Calculated properties

formula	system	theory	remark	ΔE (separated reactants → product, best site) [eV]
clean CoO(100) surface	ligand transfer O* + SF4 → O-SF3* + F*, which hands F to a top Co atom (originally bonded to 5 O), lateral cell area of 1.42 nm²	RPBE//r2SCAN+rVV10	not checked against measurements; includes a rearrangement of the surface; other bonds change too	-0.66